Calculated properties

1. SiO2(101) (α-cristobalite, single SiOH: 4.9 nm⁻²), surface O atom (bonded to Si, and to Hf of the adsorbate; 0.3 Å below the adsorbate-free surface's top heavy atom) beside the adsorbed product of the step O-Hf(C5H5)(NMe2)2* + MeOH → O-Hf(C5H5)(NMe2)(OMe)* + HNMe2 (earlier: HfCp(NMe2)3 binds at O-H and loses NMe2 as HNMe2), surface concentration Γ = 0.61 nm⁻²: r²SCAN+rVV10 (remark: the product may have lower forms) O–Si bond length 1.59 Å, distance from surface O to the bonded Hf atom of the adsorbate 1.96 Å
2. clean (111) surface of copper, tricarbonyl(2,3-dimethylbutadiene)ruthenium adsorbed on a full inhibitor layer of 3-hexyne (bound by hexyne → C6H9* + ½ H2; 2.7 per nm²), less one molecule per cell,, 1.48 nm² supercell: optB88-vdW//r²SCAN+rVV10 (remark: not checked against measurements) adsorption energy for molecular (undissociated) adsorption, negative if favorable -1.02 eV
3. step Ru(CH2CHCHCH2)* + O* ⟶ CH2CHCHCH2O* + Ru* on the Ru(10-15) slab: optB88-vdW//rev-vdW-DF2 (remark: the same calculation in rev-vdW-DF2 missed its lab check; an earlier saddle may be higher) E_a relative to separately adsorbed reactants 2.29 eV
4. MgO (halite structure), R-3m film in (111) orientation, strained +2% along both in-plane directions, a ≤ b ≤ c in the pseudocubic basis: PBEsol (remark: the same calculation in PBEsol on the r2SCAN+rVV10 structure missed its lab check) optical dielectric constant along the a axis 3.22, ion-clamped dielectric constant along b 3.22, ε_∞ along c 3.22
5. clean 2×1-reconstructed Si(001) surface, band of the bend of SiH bonded to two Cl and Si (the lower in wavenumber of 2 such; one mode per cell) at the reacting site after the step SiH2Cl2(g) → SiHCl2* + H* (at the two atoms of one dimer (bare Si and bare Si)), cell area 2.4 nm²: r²SCAN+rVV10 (remark: the product may have lower forms) ω_harm 744 cm⁻¹, harmonic frequency of the deuterated isotopologue (D replacing H) 580 cm⁻¹
6. pristine (110) facet of W, ordered monolayer of the carboxylic acid C3H6O2 (R-COOH → RCOO* + ½ H2, R = ethyl): optB88-vdW on rev-vdW-DF2 geometries (remark: not checked against measurements; a small difference, which magnifies errors; at one density or more, a carboxylate has bent over, and binds through its carbon too) energy change per molecule added on taking the packing density from 3.54 to 4.04 per nm² (negative if energy is released) -3.3 eV
7. Hf0.5Zr0.5O2 (polar orthorhombic Pca2₁) doped with Ca on 3.12% of the cation sublattice and charge-balanced by vacancies on 1.56% of O sites, (001) thin film, -2% epitaxial strain, one Zr16Hf15CaO63 SQS supercell, lowest unconstrained path found for ferroelectric switching of 32 f.u.: r2SCAN (remark: not checked against measurements; the path passes a structure below both polar states) ferroelectric switching barrier 29.4 meV per formula unit
8. gaseous Ge(SiH3)4, name: tetrakis(silyl)germane: CCSD(T)//ωB97X-D3(BJ) ionization energy without geometry relaxation 9.67 eV